Computed values

According to HISS, a stack of amorphous SiO2 on β-Ga2O3(010) (interface no. 2) (remark: one small model of the interface; the same calculation in HSE06 missed its lab check) has a valence band offset (VBM of β-Ga2O3 less that of amorphous SiO2) of -0.28 eV and a conduction band offset (CBM of amorphous SiO2 less that of β-Ga2O3) of 3.46 eV.
At the TASK level, the Si(110)/SiO2 interface structure (interface no. 1) (remark: one small model of the interface; the same calculation in HSE06 missed its lab check) shows a ΔE_V = E_V(Si) − E_V(a-SiO2) of 3.29 eV and a height of the amorphous SiO2 conduction band edge above that of Si of 4.20 eV.
At the DFT (r2SCAN) level, a stack of HfO2/SiO2 on Si0.5Ge0.5(001) strained to Si (interface 4, the lower (001) face of Si0.5Ge0.5 against SiO2) (remark: one small model of the interface; the alloy is an ordered stand-in; the same calculation in HSE06 missed its lab check) shows a valence band discontinuity, E_v(Si0.5Ge0.5) − E_v(amorphous SiO2) of 3.66 eV and a CBO, CBM of a-SiO2 minus CBM of Si0.5Ge0.5 of 2.28 eV.
At the r2SCAN+rVV10 level, 1L-WS2 on polar 1L-Ga2S3 (α-In2Se3 type) ((2×2)/(√3×√3)R30° supercell, polar layer strained to match, polarization pointing away from WS2 on its octahedral side) (remark: not checked against measurements) shows a valence-band offset ΔE_v (WS2 minus polar layer) of 1.330 eV, a WS2 VBM vs. vacuum below the polar layer of -4.423 eV, a conduction band offset of WS2 relative to the polar layer of 1.174 eV and a vacuum-aligned CBM of WS2 (vacuum reference below the polar layer) of -2.464 eV.
According to TASK, a stack of Al2O3/SiO2 on Si(001) (interface 4, the lower (001) face of Si against SiO2) (remark: one small model of the interface; the same calculation in HSE06 missed its lab check) has a ΔE_V = E_V(Si) − E_V(a-SiO2) of 3.42 eV and a height of the amorphous SiO2 conduction band edge above that of Si of 4.07 eV.
At the optB86b-vdW level, monolayer HfSe2 on a polar monolayer of α-In2Se3-type In2S3 (1×1 on 1×1 cells, the polar layer strained to fit, the polar layer's dipole away from HfSe2, which lies on its sixfold side) (remark: not checked against measurements; rough, as the gap is nearly or fully closed) shows a valence-band offset ΔE_v (HfSe2 minus polar layer) of 1.202 eV, a HfSe2 VBM vs. vacuum below the polar layer of -4.258 eV, a conduction band offset of HfSe2 relative to the polar layer of 0.389 eV and a vacuum-aligned CBM of HfSe2 (vacuum reference below the polar layer) of -3.812 eV.
According to DFT (r2SCAN), pseudomorphically strained Al0.25Ga0.75As layer on GaAs(001) (interface no. 1) (remark: the alloy is an ordered stand-in; the same calculation in HSE06 missed its lab check) has a valence band offset (VBM of GaAs less that of Al0.25Ga0.75As) of 0.14 eV.
According to hybrid DFT (HSE06), amorphous Al2O3 on amorphous InGa3Zn2O8 (interface no. 2) (remark: one small model of the interface; this method missed its lab check) has a VB offset (positive when the VBM of a-InGa3Zn2O8 lies above that of a-Al2O3) of -0.37 eV and a conduction band step going from amorphous InGa3Zn2O8 up to amorphous Al2O3 of 2.95 eV.